Q: What does LDA give for Mg4TeSeCl4 (C2/m, #12)?
A: The me* is 0.44 m₀.

Q: What does r2SCAN give for thallium gallium sulfide (TlGaS2) (I222, #23) (remark: doubtful)?
A: The me* is 0.39 m₀.

Task: estimate the r²SCAN+D3(BJ) result for RhPoBr (C2/m).
Answer: me* 0.35 m₀

Q: What does HISS+SOC give for ordered W0.8Mo0.2S1.2Te0.8 (Cm, #8)?
A: The me* is 0.63 m₀.

Task: estimate the vdW-DF-cx result for MgP2 (Pna2_1, #33).
Answer: me* 0.48 m₀

Q: What does r²SCAN+SOC give for RuTlF6 (R-3m, #166) (remark: doubtful)?
A: The me* is 2.97 m₀.

Q: What does r2SCAN give for ferrous tantalate (FeTa2O6) (C2/m, #12)?
A: The me* is 1.82 m₀.

Q: What does HISS give for a 2D form of ZrTeHI (R3m, #160) (2-layer)?
A: The me* is 1.26 m₀.